When Ta2GaC MAX phase (+2.4% (0001) biaxial strain) is calculated with r2SCAN+rVV10, the average DOS within approximately ±0.2 eV of the Fermi level is 0.399 states/eV per atom, the strain-induced change in total energy is 15.17 meV atom⁻¹ and the average in-plane stress (tensile positive) is 6.808 GPa.
When Cu2SnS3 (space group Cc) (+0.5% uniaxial strain along [001]) is calculated with optB88-vdW, the calculated energy band gap is 0.00 eV.